1. bare TiN(100), RuO4 adsorbed on a full inhibitor layer of hexafluoroacetylacetone (enol) (bound by Hhfac → C5HO2F6* + ½ H2; 2.8 per nm²), less one molecule per cell,, 1.78 nm² cell, gas at 10 Pa: transition-state theory on r2SCAN+rVV10 (remark: not checked against measurements; its electronic state is in doubt; with estimated vibrations) log10 of the equilibrium fractional coverage by the intact molecule at 250 °C, ignoring reactions 0.0
2. ruthenium (0001) surface with an ordered (2×2) oxygen adlayer in hcp hollows at 1/4 monolayer coverage, bis(ethylcyclopentadienyl)ruthenium adsorbed on a full inhibitor layer of butanethiol (bound by BuSH → C4H9S* + ½ H2; 5.7 per nm²), less one molecule per cell,, 1.76 nm² periodic slab, gas held at 10 Pa: transition-state theory on optB88-vdW//r2SCAN+rVV10 (remark: not checked against measurements; the reference layer relaxed to a lower form; with estimated vibrations) log10 of the equilibrium fractional coverage by the intact molecule at 250 °C, ignoring reactions -7.3